DFT results

DFT (r2SCAN) predicts that the (100) surface of NiBiTe in Pmn21 (11.9 Å film) has an average nearest-neighbour interatomic distance of 2.525 angstrom, a separation of the film's two opposite outermost atomic planes of 10.03 angstrom and a minimum distance between any two atoms of 2.406 angstrom.